Computed values

La2ZnGa (P4/mmm)
functional: PET-OMat-S (machine-learned potential)
elastic constant C44: 32.89 GPa
Poisson's ratio (Hill average): 0.279
longitudinal speed of sound in a polycrystal: 3.502 km/s
transverse speed of sound in a polycrystal: 1.938 km/s
elastic Debye temperature: 214.8 K

TaCu$_{3}$ (P4/mmm, #123)
functional: PBEsol
resistivity from phonons at 300 K (in the basal plane): 13.85 μΩ cm
resistivity from phonons at 300 K (along c): 36.27 μΩ cm
electron-phonon coupling constant λ: 0.557
electrons' mean free path at 300 K: 5.081 nm

BaCu$_{3}$O$_{4}$ (Cmmm, #65), +2% (010) biaxial strain
functional: r2SCAN
theoretical band gap: 0.49 eV

BaMgAsBr (P4/nmm)
functional: DD-r2SCANH+SOC
theoretical smallest direct gap: 2.439 eV

SnSiC (P-3m1)
functional: HSE06
remark: without LO-TO splitting
highest zone-center phonon frequency: 890 cm-1

Zr$_{4}$Te$_{3}$S (Pm, #6)
functional: MACE-MPA-0 (machine-learned potential)
remark: doubtful: the cell and its end members may not have kept one structure
energy of mixing from ZrTe and ZrS in the Pnma structure: 81.82 meV/atom

Pb$_{3}$Se$_{2}$Te (Imm2, #44), cell parameters taken from Hg$_{3}$Se$_{2}$Te
functional: optB88-vdW
lowest optical phonon at the zone centre (negative if imaginary): 11.80 cm⁻¹

TaPt$_{2}$Se$_{4}$STe (Cm, #8)
functional: LDA
remark: doubtful: it includes the strain energy of another functional's geometry
formation energy: -0.46 eV/atom

BaRh$_{2}$Sn (R-3m, #166), ε_[0001] = -1.5%, uniaxial
functional: LDA
density of states within about 0.2 eV of the Fermi level: 0.715 states/eV per atom
mean Fermi velocity: 4.319 10⁵ m/s

CuGa$_{3}$P$_{2}$Se$_{2}$ (P-4m2, #115)
functional: PET-OMAD-S (machine-learned potential)
lowest optical phonon at the zone centre (negative if imaginary): 62.54 cm⁻¹
mean lattice thermal conductivity at 300 K: 10.96 W/(m K)
lattice thermal conductivity across the c axis at 300 K: 12.61 W/(m K)
lattice thermal conductivity along the c axis at 300 K: 7.650 W/(m K)
mean lattice thermal conductivity at 300 K with a single isotope of each element: 11.21 W/(m K)

LiHfPtGa (F-43m, #216)
functional: PET-OMAD-S (machine-learned potential)
lowest optical phonon at the zone centre (negative if imaginary): 145.3 cm⁻¹
mean lattice thermal conductivity at 300 K: 7.610 W/(m K)
mean lattice thermal conductivity at 300 K with a single isotope of each element: 7.715 W/(m K)

Mg$_{2}$SnGeAs$_{2}$P$_{2}$ (C2, #5)
functional: HSE06
theoretical band gap: 1.87 eV

HgGa7 (Fm-3m)
functional: HSE12
theoretical band gap: 0.00 eV

Zn$_{3}$Cd$_{2}$HgTe$_{6}$ (P3m1, #156)
functional: PBEsol
bulk modulus: 45 GPa

NbWSSe$_{3}$ (P3m1, #156)
functional: rVV10
density of states within about 0.2 eV of the Fermi level: 0.565 states/eV per atom

CaAg$_{2}$Ga (R-3m, #166)
functional: r2SCAN
formation energy: -0.25 eV/atom

Zr₂SSeTe₂ (P3m1), +1% axial strain in the [112̄0] direction
functional: r2SCAN+D3(BJ)-ATM
volume: 27.9 Å³/atom

RhIr$_{2}$Al$_{4}$ (R-3m, #166), cell parameters taken from RhCo$_{2}$Al$_{4}$
functional: r2SCAN
density of states within about 0.2 eV of the Fermi level: 0.363 states/eV per atom

Ca$_{4}$PBiCl$_{2}$ (P2/m, #10)
functional: PBEsol
transverse speed of sound in a polycrystal: 2.112 km/s
elastic Debye temperature: 232.8 K

CsRbLi$_{2}$Zn$_{2}$O$_{4}$ (C222, #21)
functional: r2SCAN+D3(BJ)-ATM
static dielectric constant: 12.1

MgScGa$_{2}$ (P4/mmm, #123)
functional: r2SCAN
volume: 17.9 Å³/atom

Ca$_{6}$InGaO$_{2}$ (Fm-3m, #225), external pressure of 4 GPa
functional: r2SCAN+SOC
volume: 21.0 Å³/atom

Cs$_{4}$SiGeS$_{6}$ (Cm, #8)
functional: PBEsol
formation energy: -1.10 eV/atom

TiHf$_{2}$S$_{4}$Se$_{2}$ (P-3m1, #164)
functional: rVV10+SOC
remark: doubtful: the gap is so narrow that the bands may be crossed or inverted
theoretical band gap: 0.02 eV